According to r²SCAN+rVV10, rhombohedral CsICl₂ (11-20) covered by face-centered cubic Rh (111) (remark: this method failed a lab check: work of separation) has a work of separation of 1.65 J/m².
At the r²SCAN+rVV10 with HSE06 band edges level, cubic Fe (110)/β-TeO₃ (12-32) (remark: this method failed a lab check: a barrier's change between two metals on one substrate) shows an electron barrier of 0.232 eV and a hole barrier of 2.91 eV.
At the r²SCAN+rVV10 level, P63/mmc La(0001) on Cmcm CaSO4(001) shows a shortest distance across of 2.70 Å and an interface dipole of 1.01 eV.
According to r²SCAN+rVV10, P4/mmm TiAlN2(110) [rock salt (100)] on R-3m B6O(10-11) (remark: this method failed a lab check: work of separation) has a work of separation of 2.66 J/m².
According to r²SCAN+rVV10, cubic NbO (100) covered by body-centered cubic V (100) has a work of separation of 5.86 J/m², a shortest distance across of 2.08 Å and a contact potential of 0.451 eV.
According to r2SCAN, In on InAlAs2(001) has an interface energy of 0.366 J/m².
According to r²SCAN+rVV10, In (101) bonded to Al₂O₃ (0001) (corundum structure) (remark: this method failed a lab check: a work of adhesion's change between two substrates) has a work of separation of 0.750 J/m² and a work of adhesion (at most twice the metal's surface energy) of 0.746 J/m². In experiments on In on Al2O3, the work of adhesion is 0.245 J/m² (liquid metal, at metal's melting point).
At the r²SCAN+rVV10 with HSE06 band edges level, full-Heusler Co₂MnSn (110)/cubic C (110) (remark: this method failed a lab check: a barrier's change between two metals on one substrate) shows an electron barrier of 4.37 eV and a hole barrier of 0.940 eV.
At the r²SCAN+rVV10 level, 2L-GaS (remark: this method failed a lab check: work of separation) shows a work of separation of 0.240 J/m².
According to r²SCAN+rVV10, polar orthorhombic ZrO₂ (110) covered by NaCl-type InTe (100), fit 3 (remark: this method failed a lab check: work of separation) has a work of separation of 0.766 J/m².
According to r²SCAN with hybrid band edges, a-Al₀.₇Sn₀.₃O₁.₂N₀.₃ deposited on GaN (remark: a learned potential made the glass; this method failed a lab check: barrier for electrons) has an electron barrier of 0.0830 eV.
According to HSE06 + spin-orbit coupling, the Ga₀.₈₇₅In₀.₁₂₅As/Al₀.₇₅Ga₀.₂₅As₀.₇₅Sb₀.₂₅ interface on GaAs(001) has an electron barrier from the first layer into the second of 0.327 eV, a hole barrier from the first layer into the second of 0.0186 eV, a calculated first layer's gap of 1.09 eV and a calculated second layer's gap of 1.44 eV.